GGA-PBEsol predicts that SrCuSn (space group P63/mmc) has a frequency of the lowest Γ-point optical mode (negative values denote imaginary frequencies) of 57.38 cm^-1.